Computed values

At the r2SCAN+rVV10 level, trigonal YPbKCl6 (P-31c) shows a mean electron mass of 3.00 m_e.

At the r2SCAN+U+rVV10 level, monoclinic FeMgBr4 (C2/m) shows a mean electron mass of 2.10 m_e.

At the r2SCAN+U level, monoclinic NiLa2GeO6 (C2/m) shows a mean electron mass of 2.40 m_e.

According to DFT (r2SCAN), monoclinic Pb2OsO6H (Cm) has a mean electron mass of 2.30 m_e.

According to r2SCAN+rVV10, orthorhombic AuTlSe (Pmma) has a mean electron mass of 0.15 m_e.

At the DFT (r2SCAN) level, tetragonal PtCs4Te (P4/mmm) shows a mean electron mass of 0.46 m_e.

According to r2SCAN+rVV10, trigonal IrSrRbCl6 (P312) has a mean electron mass of 4.40 m_e.

According to DFT (r2SCAN), orthorhombic CuSmTeS (Pbca) has a mean electron mass of 0.33 m_e.

At the r2SCAN+rVV10 level, K2Sc2US6 (C2/m) shows a mean electron mass of 19.00 m_e.

According to r2SCAN+rVV10, monoclinic Zn2AgKCl6 (C2/c) has a mean electron mass of 0.43 m_e.

According to DFT (r2SCAN), rhombohedral KPO2NH (R-3) has a mean electron mass of 0.52 m_e.

At the DFT (r2SCAN) level, trigonal VNbSrO6 (P3) shows a mean electron mass of 11.00 m_e.

At the DFT (r2SCAN) level, Rh2O3(II)-type Ga2O3 shows a mean electron mass of 0.24 m_e. Experiment gives Ga2O3 (β, C2/m) an electron mass of 0.28 m_e.

At the DFT (r2SCAN) level, cubic IrCaLiH6 (F-43m) shows a mean electron mass of 0.52 m_e.

According to r2SCAN+rVV10, monoclinic MnSb2S4 (C2/m) has a mean electron mass of 0.40 m_e.

At the r2SCAN+rVV10 level, monoclinic Pb3Na2S4 (C2/m) shows a mean electron mass of 0.49 m_e.

At the DFT (r2SCAN) level, triclinic InPtF6 (P-1) shows a mean electron mass of 2.20 m_e.

According to r2SCAN+rVV10, rhombohedral CdRb2Cs2As2 (R-3m) has a mean electron mass of 0.29 m_e.

According to DFT (r2SCAN), YScSe3 (Cmcm) has a mean electron mass of 0.61 m_e.

At the r2SCAN+rVV10 level, CaMgAsCl (R-3m) shows a mean electron mass of 0.43 m_e.

According to r2SCAN+rVV10, trigonal MgDyKBr6 (P-31c) has a mean electron mass of 2.20 m_e.

At the DFT (r2SCAN) level, cubic PtNpSb (F-43m) shows a mean electron mass of 0.07 m_e.

At the r2SCAN+rVV10 level, monoclinic InNF (C2/m) shows a mean electron mass of 0.60 m_e.

At the DFT (r2SCAN) level, monoclinic In2RaF8 (C2/m) shows a mean electron mass of 0.46 m_e.